First-principles data

At the HSE06 level, Se on a lattice site (Se(C)) in cubic diamond (C) (charge -1, spin 1/2, about Cs symmetry, nucleus: C with 3 C at 1.51 to 1.52 Å and 1 Se at 1.87 Å, 1.87 Å from the atom with the most spin, the higher in isotropic coupling's size of 2 such) (remark: this charge is never the stable one; probably depends on the cell's size) shows a principal ¹³C hyperfine coupling constant of smallest magnitude of 138 MHz, a ¹³C hyperfine tensor eigenvalue with the second-largest absolute value of 139 MHz, an A(¹³C) principal value (largest in magnitude) of 166 MHz and a part of the ¹³C hyperfine constant a_iso due to core-electron spin polarization of -8.05 MHz.